Calculated properties

DD-PBE0 on r²SCAN geometries run on an extra K atom in amorphous ZrO2, charge +1, mean over cells (remark: not checked against measurements; a learned potential made the glass; a lower path may be missing) finished: diffusion barrier for 10 Å of travel starting at the global-minimum site = 3.65 eV
r²SCAN-D4/SMD//B3LYP-D4 with no outer waters run on aqueous conversion of [Zn(C4H5NO4)(H2O)3] (octahedral, singlet, ligand bound by 1 amine N and 2 carboxyl O) to [Zn(C4H5NO4)(H2O)4] (octahedral, singlet, ligand bound by 1 amine N and 1 carboxyl O), balanced by liquid water; ligand, in any protonation state: iminodiacetate (remark: not checked against measurements) finished: ΔG°(25 °C) = 28.3 kJ mol⁻¹
r²SCAN+rVV10 run on free-standing (100) slab of polar orthorhombic (Pca21) ZrO2 with 6 cation layers, polar axis c, at -3% biaxial strain, bare (remark: this method missed its lab check) finished: deviation of the cation interplanar spacing d_1,2 from its bulk value (planes indexed from the surface, averaged over the two film surfaces) = 1.9 %, deviation of the cation interplanar spacing d_2,3 from its bulk value (planes indexed from the surface, averaged over the two film surfaces) = 0.9 %, deviation of the cation interplanar spacing d_3,4 from its bulk value (planes indexed from the surface, averaged over the two film surfaces) = 0.5 %
HISS run on wurtzite GaN [P63mc], Rh on Ga's site, net spin 1 μB at charge +1 and 2 μB at charge 0 (remark: from an extrapolated curve; such barriers missed their lab check, and real ones can be far lower) finished: classical activation energy for electron capture at charge +1, from the CC diagram = 1.18 eV, hole capture barrier Eb (classical, CCD, initial charge state q = 0) = 0.35 eV
r2SCAN run on C-type O3Sc2, (Va(O) + Va(O)) complex, in its lowest form at each charge (remark: not checked against measurements) finished: defect relaxation volume in charge state +1 at EF = E_VBM = 0.9 Å3, relaxation volume in charge state +1 with the Fermi level at the conduction band minimum = 2.2 Å3
harmonic transition-state theory on rev-vdW-DF2 run on reaction AlH(acac)* → Al(acac)* + H* on Ni(111), acac: acetylacetonate (remark: this method missed its lab check on barriers) finished: common logarithm of the rate constant of the back reaction in s⁻¹ per site, at 300 °C and unit coverages = 11.5
rev-vdW-DF2 run on BH2Br adsorbed on W(110) (remark: this method missed its lab check on binding energies) finished: free energy of adsorption with harmonic vibrational contributions at 200 °C and 10 Pa = -1.79 eV, free energy of adsorption with harmonic vibrational contributions at 300 °C and 10 Pa = -1.52 eV, free energy of adsorption with harmonic vibrational contributions at 400 °C and 10 Pa = -1.26 eV
ωB97M-V//ωB97X-D3(BJ) run on gas-phase dissociation SnH3(SMe) → SnH3 + SMe (remark: not checked against measurements) finished: dissociation energy at 0 K = 2.88 eV
LAK on r²SCAN geometries run on amorphous InGaZnO4 of low density (5.24 g/cm³), O atom (bonded to 1 In, 1 Ga and 1 Zn; 3.69 Å from the defect) at an O vacancy (charge +2; the missing O was bonded to 1 Ga and 2 Zn; nearest metals Zn at 2.1 Å, Zn at 3.1 Å, Zn at 3.3 Å, Zn at 3.4 Å and In at 3.4 Å) (remark: such values missed their lab check; a learned potential made the glass; includes a lasting rearrangement of the glass) finished: C_Q (e²qQ/h) of ¹⁷O = 4.05 MHz
rev-vdW-DF2 run on the reaction SiH3F* → SiH3* + F* on Mo/Si-terminated tetragonal MoSi2(110) (remark: this method missed its lab check; it probably has a faster way to split) finished: intrinsic activation energy of the surface step, from the adsorbed reactant = 0.64 eV, apparent activation energy relative to the gas-phase reactant = -0.71 eV
PBEsol on HSE06 geometries run on diamond cubic Si, (Va(Si) + Sb(Si)) complex, charge 0, spin 1/2, about Cs symmetry, nucleus: Si with 3 Si at 2.36 to 2.50 Å, 3.67 Å from the atom with the most spin, mean of 2 alike (remark: the ground state is unsure) finished: integrated spin magnetization in the atom's Voronoi volume = 0.022 electrons
LAK on r²SCAN geometries run on In2O3 (amorphous), In atom (bonded to 6 O; 3.77 Å from the defect) at an O vacancy holding one H (charge +1; as H on metal; the missing O was bonded to 4 In; nearest metals In at 2.0 Å, In at 2.5 Å, In at 2.6 Å, In at 3.0 Å and In at 3.7 Å) (remark: such values missed their lab check, which had only other elements; a learned potential made the glass) finished: ¹¹⁵In C_Q = 179 MHz